* K2PtI2Br2 (Cmmm): TPSS calculated band-gap energy 1.27 eV
* barium iron silicide (BaFe2Si2) (I4/mmm), (101) slab, 7.6 Å film: r²SCAN calculated band-gap energy 0.00 eV
* GaAl4AsSb4 (R3m), (11-20) slab, 4.3 Å film: GGA-PBEsol calculated band-gap energy 1.40 eV
* Sc-Ir-Ag compound Sc2IrAg (Fm-3m): HSE12s+SOC calculated band-gap energy 0.00 eV
* CsRbTeCl4Br2 (I-4m2): DSH calculated band-gap energy 4.40 eV
* Ag-Cu-In compound Ag4CuIn (P4/mmm), (110) slab, 8.4 Å film: HSE calculated band-gap energy 0.00 eV
* LaFAt2 (R3m), 2D sheet, 2 layers: r2SCAN+D3(BJ) calculated band-gap energy 2.48 eV
* Sr-Mg-La compound SrMg3La2 (P4/mmm), (110) slab, 11.3 Å film: HSE calculated band-gap energy 0.00 eV
* YGaN2 (P3m1), (11-20) surface, 7.0 Å film: rSCAN calculated band-gap energy 1.77 eV
* SnCd3Se4 (I-42m): WC calculated band-gap energy 1.03 eV
* Mg-Hf-Ag compound Mg5HfAg4 (P4/mmm), (110) slab, 6.7 Å film: HSE calculated band-gap energy 0.00 eV
* Ag-In compound AgIn5 (Cmmm): GGA-PBEsol calculated band-gap energy 0.00 eV
* BiAsS3 (Pnma), (001) surface, 13.0 Å film: r²SCAN calculated band-gap energy 1.12 eV
* CsAu2F7 (C2/c): HSE calculated band-gap energy 4.21 eV
* MgZrPd2 (Cmcm): HSE calculated band-gap energy 0.00 eV
* Hg3Zn2Te5 (C2), (100) surface, 10.0 Å film: vdW-DF3-opt2 calculated band-gap energy 1.10 eV